Hf2TaRu5B2 (space group P4/mbm)
functional: r2SCAN
E_f: -0.75 eV per atom

La3Cu4Ge4 (space group Immm)
functional: r2SCAN
E_f: -0.68 eV per atom